With HSE06 (partly with r2SCAN force constants) + T-matrix and Boltzmann transport, we obtain for interstitial Li in α-Ga2O3 (R-3c) (charge +1, no free-carrier scattering, averaged over directions) (remark: the same calculation in r2SCAN missed its lab check on dopants that give free carriers; the defect's scattering is probably a little low) a concentration of defects at which the phonon thermal conductivity at 300 K falls by 10% of 1.8e+20 cm^-3.